* Si(111) surface with each topmost Si atom bonded to one H atom, etch step (*Si)GeH3 + H(g) → *Si• + GeH4(g) (H• breaking the last Ge-Si back bond, from the Ge side), periodic slab with a lateral area of 1.15 nm²: r²SCAN+rVV10 (remark: not checked against measurements) adsorption energy E_ads before reaction (negative = exothermic) -0.06 eV, net energy change from isolated reactants to isolated products -0.83 eV, ΔE_rxn from isolated reactants to adsorbed products (before desorption) -1.01 eV, desorption energy of the gas-phase product 0.18 eV